First-principles data

Crystal, Symmetry, System, Functional, a [Å], c lattice constant [Å], Volumetric mass density [g cm⁻³], Nearest-neighbor distance averaged over all atoms [Å], Shortest Se–neighbor distance in the first coordination shell [Å], Maximum first-shell bond length around selenium [Å], experiment
hexagonal Cs2Se, "P63/mmc, no. 194", pressurized to 0.5 GPa, GGA-PBE, 6.022, 8.018, 4.547, 3.654, 3.477, 3.477, Cs2Se (phase not stated) at ambient pressure: density 4.39 g/cm³ (pycnometric)